amorphous 1:3:6 indium-gallium-zinc oxide, O atom (bonded to 2 Ga and 2 Zn; 3.54 Å from the defect) at interstitial H (charge +1; as a hydroxyl; nearest metals Zn at 2.5 Å, Zn at 2.5 Å, Zn at 2.5 Å, In at 2.6 Å and Zn at 3.1 Å)
functional: HSE06 on r2SCAN geometries
remark: such values missed their lab check; a learned potential made the glass
¹⁷O quadrupolar coupling constant C_Q: -2.84 MHz

CH₂ bound to the Si-terminated (210) face of TiSi (unit cell with b < c < a)
functional: rev-vdW-DF2
total net Bader charge summed over the adsorbate atoms: -1.16 e
work function change upon adsorption at one adsorbate per 0.97 nm²: -0.21 eV
ω_max of the adsorbate (harmonic): 2895 cm-1

Al(CH₃)₂Cl* on Rh(211)
functional: optB88-vdW//rev-vdW-DF2
remark: the same calculation in rev-vdW-DF2 missed its lab check; some starts fell apart, so it may be short-lived
E_ads (negative if bound): -2.47 eV
formation energy taking Al(s), CH₄(g), HCl(g) and H₂(g) as the reference states: -2.54 eV

bare W(110), bis(tert-butylimido)bis(dimethylamido)molybdenum adsorbed on a full inhibitor layer of pyridine (bound by pyridine → C5H4N* + ½ H2; 4.7 per nm²), less one molecule per cell,, 1.48 nm² cell
functional: rev-vdW-DF2//r2SCAN+rVV10
remark: not checked against measurements
energy of molecular adsorption, with negative values meaning bound: -1.03 eV

the gas-phase dissociative ionization e⁻ + ZrCl2(NH2)2 → ZrCl(NH2)2⁺ + Cl + 2 e⁻
functional: CCSD(T)//ωB97X-D3(BJ)
remark: not checked against measurements
0 K thermochemical threshold energy: 11.56 eV

α-Al2O3 (R-3c), Sb on Al's site, charge -1, spin 1/2, about C3 symmetry, nucleus: O with 3 Al at 1.81 to 1.92 Å and 1 Sb at 2.08 Å, 2.08 Å from the atom with the most spin, mean of 3 alike
functional: hybrid DFT (HSE06)
smallest-magnitude principal value of the ¹⁷O hyperfine tensor: -1.98 MHz
¹⁷O principal hyperfine coupling constant (middle by magnitude): 8.63 MHz
¹⁷O principal hyperfine coupling constant (largest in magnitude): 10.7 MHz
core spin-polarisation contribution to A_iso(¹⁷O): 1.79 MHz

aqueous [Cu(C2H8N2)2]⁺, distorted tetrahedral, singlet, ligand bound by 4 amine N; ligand, in any protonation state: ethylenediamine
functional: ωB97M-V/SMD//B3LYP-D4 with no outer waters
q_IAO(Cu): 0.68 e
mean intrinsic atomic orbital charge per ethylenediamine ligand: 0.16 e
q_IAO(most positive H): 0.318 e

Mo-doped Σ3 (111)[11̄0] symmetric tilt grain boundary of fcc Cu, one solute atom per 0.66 nm²
functional: RPBE
remark: only its sign in r2SCAN was checked against measurements
ΔW_sep per solute atom (Rice-Wang), solute at the most stable site of either fracture surface, negative for embrittlement: 0.04 eV

low-density amorphous InGaZnO₄ (4.75 g/cm³), Zn atom (bonded to 4 O; 3.99 Å from the defect) at interstitial H (charge +1; as a hydroxyl; nearest metals Ga at 2.6 Å, In at 2.8 Å, Ga at 2.9 Å, Zn at 3.0 Å and Zn at 3.4 Å)
functional: DFT (r2SCAN)
remark: not checked against measurements; a learned potential made the glass; without the cell's charged background, about 0.2 eV higher per unit of positive charge; with the core hole its sign may differ
Zn 1s BE shift (initial state only) vs. mean Zn BE of the defect-free film: 0.15 eV
ΔEB(Zn 1s, initial state) with respect to the same site in the defect-free cell: 0.04 eV

gaseous 2-butyne, C atom (bonded to 3 H and C; one of 2 alike), isolated molecule
functional: r2SCAN on r2SCAN+rVV10 geometries
Bader effective charge of carbon in the ground state: 0.14 e
C Bader charge (core-hole state, incl. hole charge): -1.10 e

fragmentation of adsorbed Al(CH₃O)I₂ into AlI₂ and CH₃O adspecies on Al-terminated Al₃Ta(110)
functional: optB88-vdW//rev-vdW-DF2
remark: the same calculation in rev-vdW-DF2 missed its lab check; a stray imaginary mode, so a lower structure may lie near
reaction barrier measured from the adsorbed reactant: 0.93 eV
ETS relative to the gas-phase reactant: -2.15 eV

interstitial O in amorphous In-Ga oxide (In:Ga = 1:1), charge 0, as a peroxide ion, with O bonded to Ga at 1.93 Å, and O bonded to Ga at 1.87 Å, Ga at 1.91 Å
functional: DFT (r2SCAN)
remark: a learned potential made the glass
d(O–O): 1.478 angstrom
highest harmonic wavenumber of the defect with the host atoms frozen: 886 cm-1
average Bader charge of those O atoms: -0.71 e

the gas-phase reaction MoO2Br2 + Si(NH2)(OSiH3)3 → MoO2(NHSi(OSiH3)3)Br + HBr, second reactant: a molecular model of an amino group on oxide; surface modeled: silicon oxynitride
functional: transition-state theory with Eckart tunneling on ωB97M-V//ωB97X-D3(BJ)
remark: not checked against measurements; another of the model's groups binds in the highest saddle, which may lie too low
log10 P_rxn (per collision, T = 100 °C, high-pressure limit): -13.7
log10 P_rxn (per collision, T = 200 °C, high-pressure limit): -12.6
log10 P_rxn (per collision, T = 300 °C, high-pressure limit): -11.8
log10 P_rxn (per collision, T = 400 °C, high-pressure limit): -11.2

α-cristobalite SiO₂(101) slab with a surface concentration of 4.9 F atoms per nm², ligand transfer F* + Zn(CH3)2 → CH3* + ZnF(CH3), which hands CH3 to a top Si atom (originally bonded to 3 O and 1 F), 1.63 nm² cell
functional: HSE06-D3(BJ)//r2SCAN+rVV10
remark: r2SCAN+rVV10 missed its lab check on barriers
energy barrier from the adsorbed state: 1.27 eV
TS energy relative to separated reactants: 0.89 eV
transition-state energy relative to the adsorbed products: 1.17 eV
overall activation energy with desorption included, taken as the largest climb from any state to a later one: 1.27 eV

amorphous indium gallium zinc oxide (In:Ga:Zn = 4:1:1 in atomic ratio) with interstitial oxygen, charge -1, with O bonded to In at 2.14 Å, In at 2.17 Å, In at 2.18 Å, In at 2.62 Å
functional: DFT (r2SCAN)
remark: a learned potential made the glass
net atomic charge of that O from Bader analysis: -1.03 e

Ta(CH₃O)₃(NH₃)* → Ta(CH₃OH)(CH₃O)₂(NH₂)* on the N-terminated ε-TaN(101̄1) surface
functional: rev-vdW-DF2
remark: this method puts whole depositions too far uphill
energy change of the surface reaction, each species adsorbed on its own: 0.49 eV

anatase TiO₂ supercell of 8 formula units with 1 Ga substituting for Ti and 1 Cl for O, lowest arrangement found, stress-free
functional: HSE06 on r2SCAN+rVV10 geometries
remark: the same calculation in r2SCAN+rVV10 missed its lab check; these methods wrongly put other TiO2 phases below rutile
E − E_rutile: -41.6 meV per formula unit

cubic Y₂O₃ (Ia3̄, no. 206), silicon substitutional on yttrium, in its lowest form at each charge
functional: DD-r2SCAN
remark: not checked against measurements
trace of the relaxation volume tensor for q = -1, EF at the VBM: -0.8 Å^3
charge-state -1 relaxation volume, Fermi level pinned to the conduction band edge: -5.4 Å^3
minimum dE_f/dε over defect orientations for biaxial tensile strain in the (001) plane, q = -1, EF at the VBM: -14 meV/%
upper bound over defect orientations of the formation energy change per unit tensile biaxial strain in the (001) plane, charge -1, Fermi level at VBM: 28 meV/%
dE_f/dε for uniaxial stress ∥ [110] (ε > 0 in tension, q = -1, EF = E_VBM, min. over orientations): -69 meV/%
strain coefficient of the formation energy (tension positive) for uniaxial loading along [110] with free lateral relaxation, most positive over orientations, charge -1, Fermi level at EV: 92 meV/%

O adlayer on the Si-terminated TaSi₂(101̄2) surface, 1.53 nm² cell
functional: rev-vdW-DF2
remark: not checked against measurements
adsorbate formation energy averaged over the layer, 0.7 nm⁻², with the chemical potential set by O₂(g): -3.91 eV
adsorbate formation energy averaged over the layer, 2.0 nm⁻², with the chemical potential set by O₂(g): -3.89 eV

NH₂/OH/NH-terminated amorphous Si₂N₂O (1.7, 3.4 and 3.4 groups/nm², respectively), reaction O-H* + Hf(NEtMe)4 → O-Hf(NEtMe)3* + HNEtMe (Hf(NEtMe)4 = tetrakis(ethylmethylamido)hafnium), 1.18 nm² cell, gas at 10 Pa
functional: transition-state theory on ωB97M-V//r2SCAN+rVV10
remark: not checked against measurements; an upper limit; its edge-sharing tetrahedra may be unusually reactive; one patch of a glass that a learned potential made; the slab has a lower form
base-10 logarithm of the product desorption rate constant in s⁻¹ at 250 °C: 12.4

Zn–Nb pair (neutral atoms, isolated), lowest electronic state found, relative to the separate atoms
functional: scalar-relativistic MP2
remark: not checked against measurements
E_int at R = 0.9 Å: 205.0 eV
E_int at R = 1 Å: 129.9 eV
E_int at R = 1.1 Å: 83.58 eV
E_int at R = 1.2 Å: 54.30 eV
E_int at R = 1.3 Å: 35.73 eV
E_int at R = 1.4 Å: 23.92 eV

Ta in place of one Rh atom 4.3 Å below the Al/Rh-terminated RhAl(110) surface
functional: RPBE on rescaled rev-vdW-DF2 geometries
remark: the same calculation in rev-vdW-DF2 missed its lab check on pure metals
reaction energy ΔE for host + Ta(s) → Ta-substituted host + Rh(s): 3.43 eV

Zr₃Al₄C₆ (R3̄m, no. 166), r2SCAN structure
functional: HSE06 + Boltzmann transport with a constant mean free path
remark: not checked against measurements
three-axis average of the transverse orbital MR at a field-mean free path product of 100 T nm: 3.1 %
three-axis average of the transverse orbital MR at a field-mean free path product of 1000 T nm: 91 %
longitudinal orbital magnetoresistance Δρ/ρ at Bℓ = 100 T nm, averaged over three axes: 1.5 %
longitudinal orbital magnetoresistance Δρ/ρ at Bℓ = 1000 T nm, averaged over three axes: 28 %

tetragonal rutile SnO₂, carbon substitutional on oxygen, charge -1, spin 1/2, about C2v symmetry, nucleus: O with 3 Sn at 2.04 to 2.11 Å, 3.0 Å from the atom with the most spin, mean of 4 alike
functional: r2SCAN on HSE06 geometries
remark: in a test radical the isotropic part was over 25% off the all-electron value
Fermi contact hyperfine coupling a_iso of ¹⁷O: -1.42 MHz
A_dip(¹⁷O) (A∥ = A_iso + 2A_dip): -1.63 MHz